Simulation summary

aphthitalite (NaK3S2O8) | revPBE+D3 (remark: doubtful: it includes the strain energy of another functional's geometry) | formation energy per atom: -1.91 eV per atom
GaAlSc4N6 (Cm, #8) | DFT-PBE (remark: doubtful: it includes the strain energy of another functional's geometry) | formation energy per atom: -1.43 eV per atom
rhombohedral AlBiO3 (R3c, #161) | PBE+D3(BJ) (remark: doubtful: it includes the strain energy of another functional's geometry) | formation energy per atom: -2.20 eV per atom
SnHfN2Cl2, atomically thin sheet | LAK (remark: doubtful: it includes the strain energy of another functional's geometry) | formation energy per atom: -1.21 eV per atom
γ''-NbNi3 (I4/mmm, #139) | DFT-PBE | formation energy per atom: -0.30 eV per atom; vs experimental value: NbNi3 (δ): formation enthalpy = -130 kJ/mol, or -0.33 eV/atom
HgCd4S5 (I-4m2, #119) | PET-OMAD-S (machine-learned potential) | formation energy per atom: -0.54 eV per atom
pyrite-type palladium diarsenide | optB88-vdW (remark: doubtful: it includes the strain energy of another functional's geometry) | formation energy per atom: -0.22 eV per atom
SnGe2 (P-3m1, #164) | DFT (LDA) (remark: doubtful: it includes the strain energy of another functional's geometry) | formation energy per atom: 0.09 eV per atom